Calculated properties

PBEsol on HSE06 geometries predicts that a substitutional Be impurity at the Ga site next to a substitutional Fe impurity at the Ga site in β-Ga$_2$O$_3$ (charge -1, spin 5/2, on the Ga site with 4 O at a mean 1.84 Å and the Ga site with 6 O at a mean 2.00 Å, about C1 symmetry, nucleus: Be with 4 O at 1.65 to 1.81 Å, part of the defect, 3.17 Å from the atom with the most spin) has a ⁹Be Fermi contact parameter of -0.38 MHz, an axial component b of the beryllium-9 hyperfine tensor (A∥ = A$_{iso}$ + 2b) of -0.37 MHz, a ⁹Be quadrupole coupling constant of 0.34 MHz and a spin density integrated over the atom's Voronoi cell of 0.010 electrons.
HSE06 gives Al at a substitutional site next to Be at a substitutional site in cubic diamond (C) (charge 0, spin 1/2, about Cs symmetry, nucleus: Be with 6 C at 1.63 to 1.89 Å and 1 Al at 1.94 Å, part of the defect, 3.4 Å from the atom with the most spin) a ⁹Be Fermi contact parameter of 0.69 MHz, an axial component b of the beryllium-9 hyperfine tensor (A∥ = A$_{iso}$ + 2b) of -0.30 MHz, a ⁹Be quadrupole coupling constant of 1.55 MHz, an electric field gradient asymmetry parameter of 0.17, a spin density integrated over the atom's Voronoi cell of 0.008 electrons and a N$_p$↑ − N$_p$↓ in the atom's PAW sphere of 0.008 electrons.
PBEsol on HSE06 geometries predicts that a substitutional Be impurity at the Ga site next to a substitutional Fe impurity at the Ga site in hexagonal GaN (charge -1, spin 5/2, about C1 symmetry, nucleus: Be with 4 N at 1.82 to 1.84 Å, part of the defect, 3.13 Å from the atom with the most spin) has a ⁹Be Fermi contact parameter of -0.57 MHz, an axial component b of the beryllium-9 hyperfine tensor (A∥ = A$_{iso}$ + 2b) of -0.35 MHz, a ⁹Be quadrupole coupling constant of -0.06 MHz and a spin density integrated over the atom's Voronoi cell of 0.016 electrons.